DFT results

Stillinger-Weber (force field) predicts that ordered Cd₀.₇₅Hg₀.₂₅S₀.₂₅Se₀.₇₅ in No. 38 has an atomic volume of 27.0 Å^3/atom. PET-OMAD-S (machine-learned potential) predicts that Ag3TeSe3Br in R3m has an atomic volume of 27.4 Å^3/atom.